Computed values

| Crystal | Case | Theory | Remark | ⁶⁷Zn C_Q [MHz] | Asymmetry ηQ of the quadrupole coupling tensor |
|---|---|---|---|---|---|
| InGaZnO4 in a low-density amorphous state at 5.53 g/cm³ | Zn atom (bonded to 4 O and 1 H; to 4 O without the defect; 2.06 Å from the defect) at interstitial H (charge -1; as H on metal; nearest metals Zn at 1.7 Å, Zn at 1.9 Å, Zn at 2.1 Å, Ga at 2.7 Å and Zn at 2.7 Å) | r2SCAN | such values missed their lab check; a learned potential made the glass; usually not the lowest form at this charge; the sign means little, as η is near 1 | -16.2 | 0.93 |